We ran r2SCAN on Ga7In5 [P1] and found that its ħω_p is 5.85 eV, its v_F,rms is 9.19 ×10⁵ m/s, its product of electrical resistivity ρ and carrier mean free path λ is 14.1 ×10⁻¹⁶ Ω m², its lowest free-carrier plasma energy is 5.37 eV, its largest principal plasma frequency is 6.35 eV and its resistivity scaling figure of merit ρλ for the best axis is 12.5 ×10⁻¹⁶ Ω m².
When ZnZr4Sc [C2/c] is calculated with r2SCAN, the real part of the dielectric function at 633 nm is -5.4 and the ε″(633 nm) is 23.
When Au7Pd [Fm-3m] is calculated with r2SCAN, the real part of the dielectric function at 633 nm is -9.2 and the ε″(633 nm) is 9.2.
When SrSm2Al2O7 [I4/mmm] is calculated with HSE06 (remark: 4f levels left out), the calculated minimum vertical gap between the valence and conduction bands is 5.41 eV.